Calculated properties

compound, space group, system, method, theoretical Eg [eV], experiment
4H-zinc sulfide, "P6_3mc, #186", shear strain of +3.6% between the [0001] and [1-100] directions, GLLB-SC, 3.5, "unstrained ZnS (4H, P63mc): band gap = 3.85 eV"
CoWF6, "R-3, #148", -, HSE06, 1.8, -
Y6WS12, "R-3, #148", under biaxial strain of -2.4% in the (0001) plane, PBEsol, 0.5, -
Sr2CdO3, "I4/mmm, #139", -, HSE12, 3.2, -
Cd2Pb2Se3Te, "P3m1, #156", with the lattice vectors of Cd2Hg2Se3Te, HSE06, 1.2, -
SrZrO3 (strontium zirconate), "Pnma, #62", under biaxial strain of +3% in the (100) plane, HSE06, 5.0, -
M-type lutetium tantalate, "C2/c, #15", -, MGGAC, 4.7, -
K2NiCl5, "I4mm, #107", with the lattice vectors of Rb2NiCl5, mBJ, 0.9, -